Task: estimate the r2SCAN result for an In atom (bonded to 5 O and 1 H; to 5 O without the defect; 2.03 Å from the defect) at interstitial H (charge -1; as H on metal; nearest metals Ga at 1.7 Å, In at 2.0 Å, In at 2.4 Å, In at 3.2 Å and Ga at 3.4 Å) in a-InGaZnO₄ at a low density of 4.75 g/cm³ (remark: not checked against measurements; a learned potential made the glass; usually not the lowest form at this charge; without the cell's charged background, about 0.2 eV higher per unit of positive charge; with the core hole its sign may differ).
Answer: In 1s binding energy shift in the initial-state approximation, relative to the In mean in the pristine film -0.30 eV and initial-state In 1s core-level shift (CLS) from the same atom's binding energy in the pristine structure -0.42 eV

Q: What does r2SCAN give for an In atom (bonded to 5 O; 2.61 Å from the defect) at interstitial H (charge +1; as a hydroxyl; nearest metals In at 2.6 Å, In at 2.6 Å, In at 2.8 Å, In at 2.8 Å and In at 3.5 Å) in non-crystalline In₂O₃ (remark: not checked against measurements; a learned potential made the glass; without the cell's charged background, about 0.2 eV higher per unit of positive charge; with the core hole its sign may differ)?
A: The In 1s binding energy shift in the initial-state approximation, relative to the In mean in the pristine film is 0.47 eV and the initial-state In 1s core-level shift (CLS) from the same atom's binding energy in the pristine structure is 0.24 eV.

Q: What does r2SCAN give for an In atom (bonded to 6 O; 3.68 Å from the defect) at an O vacancy holding one H (charge +1; as H on metal; the missing O was bonded to 1 Ga and 2 Zn; nearest metals Ga at 1.8 Å, Zn at 2.0 Å, Zn at 2.3 Å, Zn at 2.9 Å and Zn at 3.2 Å) in amorphous In-Ga-Zn oxide (In:Ga:Zn = 5:1:3) (remark: not checked against measurements; a learned potential made the glass; without the cell's charged background, about 0.2 eV higher per unit of positive charge; with the core hole its sign may differ)?
A: The In 1s binding energy shift in the initial-state approximation, relative to the In mean in the pristine film is 0.00 eV and the initial-state In 1s core-level shift (CLS) from the same atom's binding energy in the pristine structure is 0.08 eV.

Q: What does r2SCAN give for an In atom (bonded to 5 O; 3.82 Å from the defect) (the lower in shift of 2 such) at interstitial H (charge -1; as H on metal; nearest metals Zn at 1.7 Å, Zn at 1.7 Å, In at 2.7 Å, In at 3.2 Å and Zn at 3.4 Å) in amorphous InGaZnO_x (In/Ga/Zn molar ratio 2/1/2) (remark: not checked against measurements; a learned potential made the glass; usually not the lowest form at this charge; without the cell's charged background, about 0.2 eV higher per unit of positive charge; with the core hole its sign may differ)?
A: The In 1s binding energy shift in the initial-state approximation, relative to the In mean in the pristine film is -0.18 eV and the initial-state In 1s core-level shift (CLS) from the same atom's binding energy in the pristine structure is -0.01 eV.

Task: estimate the r2SCAN result for an In atom (bonded to 5 O and 1 H; to 6 O without the defect; 2.09 Å from the defect) at interstitial H (charge -1; as H on metal; nearest metals Zn at 1.6 Å, In at 2.1 Å, Ga at 2.7 Å, Zn at 2.8 Å and In at 3.2 Å) in amorphous In-Ga-Zn oxide (In:Ga:Zn = 2:1:1) (remark: not checked against measurements; a learned potential made the glass; usually not the lowest form at this charge; without the cell's charged background, about 0.2 eV higher per unit of positive charge; with the core hole its sign may differ).
Answer: In 1s binding energy shift in the initial-state approximation, relative to the In mean in the pristine film -0.10 eV and initial-state In 1s core-level shift (CLS) from the same atom's binding energy in the pristine structure 0.12 eV

Q: What does r2SCAN give for an In atom (bonded to 6 O; 3.98 Å from the defect) at an O vacancy (charge 0; the missing O was bonded to 1 In and 2 Ga; nearest metals Ga at 1.3 Å, Ga at 1.6 Å, In at 2.2 Å, In at 3.4 Å and Ga at 3.4 Å) in amorphous InGaZnO_x (In/Ga/Zn molar ratio 1/4/1) (remark: not checked against measurements; a learned potential made the glass; with the core hole its sign may differ)?
A: The In 1s binding energy shift in the initial-state approximation, relative to the In mean in the pristine film is -0.39 eV and the initial-state In 1s core-level shift (CLS) from the same atom's binding energy in the pristine structure is 0.04 eV.

Task: estimate the r2SCAN result for an In atom (bonded to 5 O; to 6 O without the defect; 2.53 Å from the defect) at an O vacancy (charge 0; the missing O was bonded to 3 In and 1 Ga; nearest metals In at 1.3 Å, Ga at 2.0 Å, In at 2.4 Å, In at 2.5 Å and Zn at 3.1 Å) in amorphous InGaZnO_x (In/Ga/Zn molar ratio 1/2/1) (remark: not checked against measurements; a learned potential made the glass; with the core hole its sign may differ).
Answer: In 1s binding energy shift in the initial-state approximation, relative to the In mean in the pristine film 0.34 eV and initial-state In 1s core-level shift (CLS) from the same atom's binding energy in the pristine structure 0.39 eV

Q: What does r2SCAN give for an In atom (bonded to 6 O; 2.76 Å from the defect) at interstitial H (charge -1; as a hydroxyl; nearest metals In at 2.6 Å, In at 2.8 Å, In at 2.8 Å, In at 2.9 Å and Ga at 3.0 Å) in amorphous In-Ga-O with In:Ga = 3:1 (remark: not checked against measurements; a learned potential made the glass; the structure isn't a minimum in HSE06; it may ionize in a larger cell; metals trap two of the electrons, and in HSE06 such forms are almost never as stable as charge +1; includes a lasting rearrangement of the glass; without the cell's charged background, about 0.2 eV higher per unit of positive charge; with the core hole its sign may differ)?
A: The In 1s binding energy shift in the initial-state approximation, relative to the In mean in the pristine film is 0.22 eV and the initial-state In 1s core-level shift (CLS) from the same atom's binding energy in the pristine structure is 0.05 eV.

Task: estimate the r2SCAN result for an In atom (with a share of the trapped electrons; neighbours O at 2.09, 2.24, 2.30, 2.35 and 2.61 Å; nearest metal In at 2.83 Å; 2.66 Å from the defect) at interstitial H (charge -1; as a hydroxyl; nearest metals In at 2.4 Å, In at 2.7 Å, In at 2.7 Å, In at 2.7 Å and In at 2.8 Å) in amorphous In-Zn-O with In:Zn = 5:1 (remark: not checked against measurements; a learned potential made the glass; it may ionize in a larger cell; metals trap two of the electrons, and in HSE06 such forms are almost never as stable as charge +1; without the cell's charged background, about 0.2 eV higher per unit of positive charge; with the core hole its sign may differ).
Answer: In 1s binding energy shift in the initial-state approximation, relative to the In mean in the pristine film 0.35 eV and initial-state In 1s core-level shift (CLS) from the same atom's binding energy in the pristine structure 0.10 eV

Q: What does r2SCAN give for an In atom (bonded to 5 O; 3.23 Å from the defect) at an O vacancy (charge +2; the missing O was bonded to 2 In and 2 Zn; nearest metals In at 2.2 Å, Zn at 2.5 Å, Zn at 2.5 Å, In at 2.7 Å and In at 3.2 Å) in amorphous In-Zn-O with In:Zn = 1:3 (remark: not checked against measurements; a learned potential made the glass; without the cell's charged background, about 0.2 eV higher per unit of positive charge; with the core hole its sign may differ)?
A: The In 1s binding energy shift in the initial-state approximation, relative to the In mean in the pristine film is 0.08 eV and the initial-state In 1s core-level shift (CLS) from the same atom's binding energy in the pristine structure is 0.11 eV.

Task: estimate the r2SCAN result for an In atom (bonded to 5 O; 2.14 Å from the defect) at an O vacancy (charge +2; the missing O was bonded to 4 In; nearest metals In at 2.1 Å, In at 2.4 Å, In at 2.6 Å, In at 2.6 Å and Zn at 3.4 Å) in amorphous InGaZnO_x (In/Ga/Zn molar ratio 10/1/1) (remark: not checked against measurements; a learned potential made the glass; without the cell's charged background, about 0.2 eV higher per unit of positive charge; with the core hole its sign may differ).
Answer: In 1s binding energy shift in the initial-state approximation, relative to the In mean in the pristine film 0.55 eV and initial-state In 1s core-level shift (CLS) from the same atom's binding energy in the pristine structure 0.36 eV

Q: What does r2SCAN give for an In atom (bonded to 6 O; 3.61 Å from the defect) at an O vacancy holding two H (charge +2; as one H on metal and a hydroxyl; the missing O was bonded to 4 In; nearest metals In at 2.1 Å, In at 2.2 Å, In at 2.3 Å, In at 2.7 Å and In at 3.6 Å) in amorphous InGaZnO_x (In/Ga/Zn molar ratio 4/1/1) (remark: not checked against measurements; a learned potential made the glass; includes a lasting rearrangement of the glass; without the cell's charged background, about 0.2 eV higher per unit of positive charge; with the core hole its sign may differ)?
A: The In 1s binding energy shift in the initial-state approximation, relative to the In mean in the pristine film is -0.04 eV and the initial-state In 1s core-level shift (CLS) from the same atom's binding energy in the pristine structure is 0.10 eV.